Crystal & Case & Method & γ$_{surf}$ [J m⁻²] \\
\hline
NiAs-type chromium monoantimonide & (11$\bar{2}$0) face, 4.0-Å-thick slab & GGA-PBE & 0.7 \\